DFT results

## otherwise clean Si(001)-(2×1) with all first-layer atoms being Ge, reaction GeCl3* → GeCl2* + Cl* (decomposition of an adsorbed fragment; the group's Cl moves to a surface Ge atom that is two bonds from its site, and its Ge atom bonds to a surface Ge atom that is two bonds from its site) at the two atoms of one dimer (Ge-GeCl3 and Ge-Cl), 2.36 nm² surface cell
RPBE//r2SCAN+rVV10 results
remark: r2SCAN+rVV10 missed its lab check on barriers; a state with two lone dangling bonds may have a lower, spin-polarized form; may be too high, as neighbouring dimers tilt alike at a saddle
activation energy: 0.63 eV
energy barrier of the reverse step: 0.53 eV

## Si(100)-(2×1), with one H on each dimer atom, reaction Si-H* + BMe3 → Si-BMe2* + CH4 (ligand exchange on a hydrogen-ended surface), 1.18 nm² cell
r2SCAN+rVV10 results
remark: not checked against measurements
forward barrier from the adsorbed state: 0.98 eV
ΔE<sub>TS</sub> (vs. separated reactants): 0.70 eV
reverse activation energy relative to the adsorbed products: 1.04 eV
overall barrier for reaction and desorption, taken as the largest uphill energy difference from any earlier to any later state: 0.98 eV